First-principles data

PBEsol on rescaled r²SCAN geometries gives a self-supporting film (orientation (111), thickness 1.15 nm) of aluminium in Fm$\bar{3}$m, #225 (5 atomic layers, with 7.3 O atoms/nm² adsorbed in an ordered layer on the top face) (remark: not checked against measurements) an adsorption energy per O atom (against ½ O2, negative if bound, without zero-point energy) of -4.60 eV.
ωB97M-V//r²SCAN+rVV10 gives the etch step (*Si)2(*SiH)SiCl + HCl(g) → (*Si)(*SiH)SiCl2 + *SiH (HCl breaking the Si-Si back bond) on Si(100)-(2×1) surface with every surface dimer terminated by one H per atom (1.18 nm² cell) (remark: not checked against measurements; other bonds change too) a reaction energy (from the separated reactants to the product) of -0.21 eV.
LAK on r²SCAN geometries gives an O atom (bonded to 2 In and 1 Ga at 1.80 to 2.29 Å) in low-density amorphous structure of InGaZnO$_{4}$ at 4.75 grams per cubic centimetre (defect-free, quenched sample 6) (remark: such values missed their lab check; a learned potential made the glass) a quadrupole coupling C_Q of ¹⁷O of -4.77 MHz.
r²SCAN-D4/SMD//B3LYP-D4 with no outer waters predicts that the aqueous conversion of [Mn(H3SiO4)(H2O)5]⁺ (octahedral, sextet, ligand bound by 1 O, protonated at O ×3) to [Mn(H3SiO4)(H2O)6]⁺ (pentagonal bipyramidal, sextet, ligand bound by 1 O, protonated at O ×3) (balanced by liquid water; ligand, in any protonation state: silicate) (remark: not checked against measurements) has a standard Gibbs energy change at 25 °C of 24.6 kJ/mol.
PBEsol on r²SCAN geometries gives Li on W's site in amorphous W2N (mean over sites) (remark: not checked against measurements; a learned potential made the glass) a substitution energy (against bulk Li and bulk W) of 0.57 eV.
ωB97M-V//ωB97X-D3(BJ) gives gaseous SiH3Et (name: ethylsilane) a change in the cation's energy on relaxing from the neutral's geometry of -1.02 eV.
scalar-relativistic r²SCAN predicts that an isolated pair of neutral Ne and Kr atoms (lowest electronic state found, spin-unrestricted) has a net number of unpaired spins (1 Å apart) of 0.00, a net number of unpaired spins (1.1 Å apart) of 0.00, a net number of unpaired spins (1.2 Å apart) of 0.00, a net number of unpaired spins (1.3 Å apart) of 0.00, a net number of unpaired spins (1.4 Å apart) of 0.00 and a net number of unpaired spins (1.5 Å apart) of 0.00.
ωB97M-V//ωB97X-D3(BJ) predicts that the gas-phase dissociative electron attachment e⁻ + Si(iBu)Cl3 → SiCl3 + iBu⁻ (remark: not checked against measurements) has a thermochemical threshold energy at 0 K of 3.90 eV.
HSE gives a vacancy of O next to a vacancy of O in HfSiO4 in I41/amd (in its lowest form at each charge) (remark: not checked against measurements) a slope of the formation energy with tensile biaxial strain in the (001) plane (charge +4, Fermi level at the valence band top) of -113 meV/% and a slope of the formation energy with tensile strain under uniaxial stress along [100] (charge +4, Fermi level at the valence band top) of -54 meV/%.
LDA gives layered hexagonal (held flat) GaN with Gd on 8.33% of the cation sites (clamped to the wurtzite phase's (0001) plane at +2% biaxial strain, one quasi-random Ga44Gd4N48 cell) (remark: not checked against measurements) a lattice constant a of 3.273 Å and a lattice constant c of 4.854 Å.
r²SCAN gives slip by 1/3[$\bar{1}$100] on the (0001) plane in carborundum in P6$_{3}$mc, #186 (4H polytype, in the glide set, with 2×10²⁰ free electrons per cm³) (remark: not checked against measurements) a unstable stacking fault energy (relaxed only along the normal) of 3101 mJ/m², a fraction of the slip at the energy's maximum (relaxed only along the normal) of 0.5, a greatest restoring stress (relaxed only along the normal) of 55.46 GPa and a fault energy after the whole slip (relaxed only along the normal) of -1.0 mJ/m².
rev-vdW-DF2 predicts that an ordered monolayer of the thiol C6H5F9S (R-SH → RS* + H*, R = 1H,1H,2H,2H-perfluorohexyl, H* on a surface anion) on bare Cu2O(111) (2.15 molecules per nm², 2 per cell) (remark: a non-stoichiometric surface may be more stable; includes a rearrangement of the surface) has a number of gauche bonds in the tails of 0 per cell, a mean number of bonds to the surface of 2 per molecule and a mean bond length from the molecule's S to the surface's Cu of 2.17 Å.
r²SCAN gives an O atom (bonded to 2 In and 1 Zn; 3.35 Å from the defect) at interstitial H (charge -1; as H on metal; nearest metals Zn at 1.7 Å, Zn at 1.7 Å, In at 2.7 Å, In at 3.2 Å and Zn at 3.4 Å) in amorphous multicomponent oxide with In, Ga and Zn cations in a mole ratio of 2:1:2 (remark: such values missed their lab check; a learned potential made the glass; usually not the lowest form at this charge) a quadrupole coupling C_Q of ¹⁷O of 4.35 MHz and a field-gradient asymmetry η of 0.70.
r²SCAN predicts that Ar bound to a monovacancy in molybdenum in Im$\bar{3}$m, #229 (Ar next to 14 Mo, including the vacancy's formation, Ar taken from Ar gas) (remark: not checked against measurements) has a solution energy (without zero-point energy) of 8.48 eV and a solution energy (with zero-point energy) of 8.51 eV.
vdW-DF2 gives atomic H adsorbed on bare TiN(111), ending in Ti (coverage 1.08 per nm²) (remark: the same calculation in r2SCAN+rVV10 missed its lab check) an adsorption energy (negative if bound) of -3.70 eV and an adsorption energy (against half a free H2 molecule) of -1.26 eV.
transition-state theory on rev-vdW-DF2//r²SCAN+rVV10 predicts that the reaction O-[C4H12NSi]* + Hf(NMe2)4 → O-Hf(NMe2)3* + [C4H12NSi]NMe2 (Hf(NMe2)4 = tetrakis(dimethylamido)hafnium) at a full inhibitor layer of bis(dimethylamino)dimethylsilane (bound by SiMe2(NMe2)2 + H* → SiC4H12N* + C2H7N; 0.7 per nm²) on amorphous SiO$_{2}$ with a methylated surface, used as a model of SiOCH, having 2.8 Si-CH$_{3}$ and 1.4 OH per square nanometer (1.45 nm² cell, gas at 10 Pa) (remark: not checked against measurements; one patch of a glass that a learned potential made; the slab may have a lower form; with estimated vibrations) has a log10 of the rate constant of the reaction from the adsorbed state in s⁻¹ (250 °C) of -11.0.